formula  space group  system  functional  remark  formation energy [eV]
trigonal Hf3SnS8  P-3m1, #164  neutral vacancy on the Hf sublattice (VHf) (site 1 of 2), 36-atom cell, chemical potentials of the pure elements  MACE-MPA-0 (machine-learned potential)  doubtful: it includes the strain energy of another functional's geometry  6.56
InGaAs2  Pm  neutral Ga interstitial, 32-atom cell, from the pure elements  MACE-MPA-0 (machine-learned potential)  -  1.43
orthorhombic In6P5As  C222, #21  neutral vacancy on the P sublattice (VP) (site 2 of 3), 24-atom cell, chemical potentials of the pure elements  LDA  doubtful: it includes the strain energy of another functional's geometry  2.65
LuNiP  F-43m  neutral P vacancy, 24-atom cell, from the pure elements  MACE-MPA-0 (machine-learned potential)  -  4.25
tetragonal TiCoGa5  P4/mmm, #123  neutral Co antisite on the Ga site (CoGa) (12-fold site), 28-atom cell, chemical potentials of the pure elements  PBE  -  -0.93
zincblende CdTe  F-43m, #216  neutral vacancy on the Cd sublattice (VCd), 32-atom host supercell, Te-rich regime  r2SCAN  doubtful  1.65
tetragonal Al2Rh  P4/mmm, #123  neutral vacancy on the Rh sublattice (VRh), 24-atom host supercell, Al-rich regime  PBEsol  -  0.92
monoclinic Y2AlSi2  C2/m, #12  neutral vacancy on the Al sublattice (VAl), referenced to the elemental phases, 35 atoms per supercell, biaxial ε∥ = +1.5% in (001)  PBEsol  -  2.14
monoclinic Pb3Sn2S3Se2  Cm, #8  neutral vacancy on the Pb sublattice (VPb) (site 2 of 3), 30-atom cell, chemical potentials of the pure elements  PBE  doubtful: it includes the strain energy of another functional's geometry  1.27
tetragonal In3GaP4  P-4m2, #115  neutral vacancy on the Ga sublattice (VGa), 32-atom supercell, +1.6% in-plane biaxial strain, (001)-oriented in the ordered crystal's frame, pure-element reservoirs  MACE-MPA-0 (machine-learned potential)  -  2.82
monoclinic GeSi2N4  Pm, #6  neutral vacancy on the N sublattice (VN) (site 6 of 8), 28-atom cell, chemical potentials of the pure elements  PET-OMat-S+D3(BJ) (machine-learned potential)  -  5.27
orthorhombic Al4PAs3  Amm2, #38  neutral Cu interstitial (Cu_{i}), 32-atom cell, chemical potentials of the pure elements  PBE  -  1.78